DFT results

SiMe3(OH) adsorbed on bare Si(100), with buckled dimers (p(2×2)), molecular adsorption, coverage 0.85 nm⁻² by rev-vdW-DF2//r²SCAN+rVV10 (remark: the same calculation in r2SCAN+rVV10 missed its lab check; at best metastable, as a reacted form is lower in r2SCAN+rVV10) -> adsorption energy (negative if bound) -1.25 eV
Ruddlesden-Popper form of Ca3Ti2O7, (001) film at -2% biaxial strain, space group Cmc21, the ideal Ruddlesden-Popper cell's axes a ≤ b by PBEsol on r²SCAN+rVV10 geometries (remark: not checked against measurements) -> average Born effective charge of Ca along the a axis 2.37 e, site-averaged b-axis Born effective charge of calcium 2.37 e, average dynamical effective charge of calcium in the c direction 2.67 e, average Born effective charge of Ti along the a axis 6.97 e, site-averaged b-axis Born effective charge of titanium 6.97 e, average dynamical effective charge of titanium in the c direction 5.68 e
gaseous BF3, name: boron trifluoride by B2GP-PLYP-D3(BJ)//ωB97X-D3(BJ) (remark: not checked against measurements; the ion is at best metastable) -> adiabatic EA -0.60 eV, anion vertical detachment energy 0.94 eV
beta-Ga2O3 (space group C2/m), Sb on Ga's site, octahedral Ga site, charge +2, no free-carrier scattering, 1e20 defects/cm³, axes b < c < a by HSE06 (partly with r²SCAN force constants) + T-matrix and Boltzmann transport (remark: the same calculation in r2SCAN missed its lab check on dopants that give free carriers; the defect's scattering is probably a little low) -> κ_L along a at 300 K 11.4 W/mK, lattice thermal conductivity along the b axis at 300 K 18.0 W/mK, κ_lat normal to the ab plane at 300 K 15.4 W/mK
gaseous Rh(C2H4)(CO)⁻, singlet, anion of: carbonyl(ethylene)rhodium by ωB97X-D3(BJ) -> center-to-ligand d_min(Rh–C) 1.816 angstrom, maximum centre-to-ligand Rh–C distance 2.137 angstrom, C-Rh-C2H4 angle 132 degrees
amorphous Al2O3 with an orthorhombic Hf0.5Zr0.5O2(100) overlayer, O atom (bonded to 2 Al at 1.77 to 1.93 Å and 1 Zr at 2.15 Å; 2.4 Å from the defect's centre; 1.0 Å into the amorphous Al2O3 from the interface) at interstitial H (charge -1; 2.3 Å into the amorphous Al2O3 from the interface) in a stack by PBEsol ΔSCF on HSE06 geometries (remark: atoms' shifts narrowly missed their lab check; one small model of the interface; the alloy is an ordered stand-in; includes a wider rearrangement of the stack; atoms move off their sites; includes this model's interface dipole) -> core-level O 1s binding-energy shift (relative to the mean line inside the orthorhombic Hf0.5Zr0.5O2 without the defect) -0.07 eV, initial-state part of the O 1s shift (relative to the mean line inside the orthorhombic Hf0.5Zr0.5O2 without the defect) -0.61 eV, final-state (screening) component of the O 1s binding-energy shift with respect to the mean peak position inside the orthorhombic Hf0.5Zr0.5O2 without the defect 0.54 eV
Se vacancy with added F near the interface of amorphous HfO2 on monolayer WSe2, located in the single layer of WSe2, 1.6 Å off interface #1 by HSE06+D3(BJ) (remark: one site in one model; includes a wider rearrangement of the stack; its depth differs with its charge; not checked against measurements) -> energy gain on capture of a free F atom (positive if bound) without change of the charge state -1 5.50 eV, energy gain on capture of a free F atom (positive if bound) without change of the charge state -2 5.92 eV, binding energy (positive if bound) relative to a free F atom (Fermi level at mid-gap of monolayer WSe2) 5.25 eV, binding energy (positive if bound) relative to a free F atom (Fermi level at the CBM of monolayer WSe2) 5.92 eV
CH3CHC_ads on molybdenum (321) by optB88-vdW//rev-vdW-DF2 (remark: the same calculation in rev-vdW-DF2 missed its lab check) -> E_form using CH4 gas and H2 gas as references 1.69 eV
interstitial oxygen in amorphous InGaZnO4 quenched at 3 K/ps, at a site where it rests at charge 0 as a peroxide ion, with O bonded to Zn at 1.97 Å, Ga at 2.11 Å, In at 2.29 Å, and O bonded to Zn at 2.08 Å, Zn at 2.14 Å, Fermi level at the conduction band minimum, against ½O2 by HSE06 (relaxed in HSE06) (remark: a learned potential made the glass; not checked against measurements, and a related check on crystals missed; one site in one model; includes a lasting rearrangement of the glass) -> formation energy in charge state 0 1.12 eV
polar orthorhombic (Pca21) HfO2 with Be on 3.12% of the cation sites and compensating vacancies on 1.56% of the O sites, film orientation (001), -2% biaxial strain, Hf31BeO63 simulation cell, one quasi-random structure by HSE06 on r²SCAN+rVV10 geometries (remark: not checked against measurements) -> calculated band gap E_g (counting any defect levels) 5.44 eV
rock-salt TiN (space group Fm-3m), Ti monovacancy by DFT-PBEsol (remark: not checked against measurements) -> relaxation volume -3.1 Å3, dE_f/dε for biaxial strain in the (001) plane, tension positive 93 meV/%, strain coefficient of the formation energy for uniaxial stress along [100], tension positive 39 meV/%
NH2- and NH-covered beta-phase Si3N4(0001) (6.0 and 6.0 per nm², respectively), Si atom (in ClHSi; bonded to H and Cl, and to 2 N of the surface) of the adsorbed product of the step N-H* + N-SiHCl2* → (N)2SiHCl* + HCl (earlier: SiHCl3 binds at N-H and loses Cl as HCl), adsorbate coverage of 0.67 per nm² by r²SCAN+rVV10 (remark: the product may have lower forms) -> length of the Si–H bond 1.46 angstrom, length of the Si–Cl bond 2.11 angstrom, minimum adsorbate–substrate bond length d(Si–N) 1.72 angstrom, maximum bond length r_max(Si–N_surf) 1.74 angstrom, vertical offset Δz from the highest non-H atom of the pre-adsorption surface 0.0 angstrom
gaseous CrOBr2, name: dibromooxochromium by binary-encounter-Bethe (BEB) theory on Hartree-Fock orbitals with an ωB97M-V threshold (remark: not checked against measurements; its ionization threshold is unsure; Hartree-Fock's electronic state may differ from DFT's) -> total electron ionization cross section at 100 eV 11.2 Å², total electron ionization cross section at 200 eV 8.84 Å², total electron ionization cross section at 500 eV 5.24 Å², total electron ionization cross section at 1000 eV 3.20 Å²
A-type La2O3, Hf substituting for La, global-minimum configuration found for each charge state by DFT-r2SCAN (remark: not checked against measurements) -> V_rel (q = +1, E_F = VBM) -1.5 Å3, relaxation volume for q = +1, E_F at the CBM -1.2 Å3, slope of defect formation energy vs. (001) biaxial tensile strain, charge state +1, Fermi level at VBM 182 meV/%, rate of change of the formation energy with uniaxial-stress tensile strain along [100], q = +1, Fermi energy at the valence band edge, lowest value over orientations 35 meV/%, maximum strain derivative of the defect formation energy over orientations, uniaxial tension along [100], charge state +1, Fermi level at the VBM 35 meV/%
gas-phase reaction Si(CH3)3(OH) → Si(CH3)2(OH) + CH3 by r²SCAN+rVV10//PBE0-D3(BJ) (remark: not checked against measurements) -> molar enthalpy of reaction at 298 K 361.2 kJ mol⁻¹
amorphous In-Ga-O with In:Ga = 1:1, O atom (bonded to 1 In and 2 Ga; 2.69 Å from the defect) at an O vacancy holding one H (charge +1; as H on metal; the missing O was bonded to 3 In; nearest metals In at 2.0 Å, In at 2.1 Å, In at 2.5 Å, Ga at 3.2 Å and In at 3.5 Å) by HSE06 on r²SCAN geometries (remark: such values missed their lab check; a learned potential made the glass) -> C_Q(¹⁷O) 6.63 MHz
gas-phase dissociative electron attachment e⁻ + MoCpMe(CO) → MoCpMe⁻ + CO by r²SCAN-D4//ωB97X-D3(BJ) (remark: not checked against measurements; a ground state's spin is unsure) -> thermochemical threshold at 0 K 1.52 eV
elementary step TiCl3* → TiCl2* + Cl* on the Si termination of C54-TiSi2(111) at 13.2 nm⁻² Si precoverage, slab area 1.36 × 10⁻¹⁴ cm² per cell by r²SCAN+rVV10//rev-vdW-DF2 (remark: the same calculation in rev-vdW-DF2 missed its lab check on clean surfaces' barriers; the search may have missed a lower arrangement of the layer; the clean surface's value is doubtful) -> transition-state energy relative to that on the clean surface, both referenced to the gas phase 0.32 eV
[CrO2Cl2(H2O)2] in aqueous solution, distorted octahedral singlet complex by ωB97M-V/SMD//B3LYP-D4 with no outer waters -> WBO(Cr–Cl) 0.62, Wiberg bond order between Cr and the oxo ligand 1.95, chromium–water Wiberg bond order (WBO) 0.17
gas-phase reaction SnCl4(NMe3) → SnCl4 + NMe3 by a collision-limit estimate on CCSD(T)//PBE0-D3(BJ) (remark: not checked against measurements) -> upper bound on log10(k∞/s⁻¹) at 200 °C 10.0, upper bound on log10(k∞/s⁻¹) at 300 °C 11.5, upper bound on log10(k∞/s⁻¹) at 400 °C 12.5
the aqueous cleavage of the Si-H bond of Si(OH)2F-H by OH⁻, 3 further explicit waters, etchant at 1 mol/L, an alternative to the lowest path found, associative path by LC-ωPBE-D3(BJ)/SMD//B3LYP-D4 (remark: this method missed its lab check) -> effective activation Gibbs energy at 25 °C (maximum rise above the lowest preceding minimum, reactants included) 61.1 kJ mol⁻¹
neutral Hg atom interacting with a neutral Tl atom in vacuum, state: lowest found, energy reference: free atoms by scalar-relativistic r²SCAN (remark: not checked against measurements) -> E_int at R = 0.45 Å 8381.0 eV, E_int at R = 0.5 Å 5847.8 eV, E_int at R = 0.6 Å 3099.1 eV, E_int at R = 0.7 Å 1764.9 eV, E_int at R = 0.8 Å 1047.1 eV, E_int at R = 0.9 Å 643.5 eV
a-Ta2O5 (4.7 OH/nm²), reaction O-H* + HfCpCl3 → O-HfCl3* + CpH (HfCpCl3 = trichloro(cyclopentadienyl)hafnium), 1.27 nm² slab cell, gas phase at 10 Pa by transition-state theory on optB88-vdW//r²SCAN+rVV10 (remark: r2SCAN+rVV10 missed its lab check on sticking probabilities; includes a surface proton's move; one patch of a glass that a learned potential made; other bonds change too; the slab has a lower form; with estimated vibrations) -> log₁₀ of the net reaction rate per surface site (s⁻¹) at 150 °C, side reactions ignored -1.1, log₁₀ of the net reaction rate per surface site (s⁻¹) at 250 °C, side reactions ignored 1.5, log₁₀ of the net reaction rate per surface site (s⁻¹) at 350 °C, side reactions ignored 3.1, log₁₀ of the net reaction rate per surface site (s⁻¹) at 450 °C, side reactions ignored 2.9
magnesium and silicon co-doped GaN, rocksalt phase, at 16.7% and 16.7% of the cation sites, respectively, zero pressure, one Ga32Mg8Si8N48 SQS by DFT-PBEsol (remark: not checked against measurements) -> a-axis lattice parameter 4.193 angstrom
Ir (space group Fm-3m), substitutional In solute on the Ir site at a coherent (111) twin boundary by RPBE on r²SCAN geometries (remark: not checked against measurements) -> segregation energy at the site closest to the fault plane (negative = bound) -0.127 eV
reaction Ru(Me-amd)(CO)* → Ru(CO)* + Me-amd* on Ru(10-11), Me-amd: N,N'-dimethylacetamidinate by rev-vdW-DF2 (remark: this method missed its lab check; close to its periodic image, so may depend on the cell's size) -> forward barrier E_a,fwd, referenced to the adsorbed reactant 0.49 eV
BaZn2Si2 (space group I4/mmm), r2SCAN structure by DFT-r2SCAN -> average carrier speed at the Fermi level 8.78 ×10⁵ m/s
neutral Sc atom interacting with a neutral Fe atom in vacuum, lowest state found, impact parameter b = 0, vs. E_cm by scalar-relativistic PBE0 (remark: not checked against measurements) -> classical turning point at 1 eV 1.529 angstrom, classical turning point at 3 eV 1.423 angstrom, classical turning point at 10 eV 1.269 angstrom, classical turning point at 30 eV 1.099 angstrom, classical turning point at 100 eV 0.880 angstrom, classical turning point at 300 eV 0.689 angstrom
gaseous [RhCl(PF3)2]2 by PBE0-D3(BJ) -> Rh-Cl bond distance, center to ligand 2.388 angstrom, Rh-P bond distance, center to ligand 2.126 angstrom, IAO partial charge of the central Rh atom -0.01 e, net Bader charge on the Rh center 0.17 e, separation of the two central atoms 3.537 angstrom
the gas-phase reaction SiH2Et2 → SiHEt2 + H by CCSD(T)//PBE0-D3(BJ) -> bond dissociation enthalpy (BDE) at 298 K 390.3 kJ mol⁻¹
adsorbate-free Cu(111), N atom (in C2H6N; bonded to 2 C, and to 2 Cu of the surface) of the adsorbed product of the step Ti(NMe2)4 → Ti(NMe2)3* + NMe2*, adsorbate coverage of 1.14 per nm² by r²SCAN ΔSCF on r²SCAN+rVV10 geometries (remark: its lab check passed, but had no case like this; the product may have lower forms) -> N 1s binding energy (referenced to the Fermi level, calibrated to one measured line) 397.73 eV
substitutional tungsten (W_Ga) with additional hydrogen near the a-Al2O3/a-InGaZnO4 heterointerface, within non-crystalline InGaZnO4, 2.4 Å from interface no. 1 by DFT-r2SCAN (remark: one site in one model; not checked against measurements) -> defect passivation energy, H2 molecule reference, mid-gap Fermi level of amorphous InGaZnO4 (negative = energy released) -1.64 eV